DFT results

[r2SCAN+rVV10] Zr2Co2SnTe in I-42d, No. 122, (111) slab, spin-paired calculation (remark: may be polar): E_surf = 2.1 J/m²
[r2SCAN] HgGa2GeAs4 in I-4, No. 82, (121) slab: E_surf = 0.6 J/m²
[r2SCAN+rVV10] Cs3AsTe3 in R3m, (11-20) surface: E_surf = 0.2 J/m²
[r2SCAN+U] CaMnO3 in Pnma, (001) surface: E_surf = 1.4 J/m²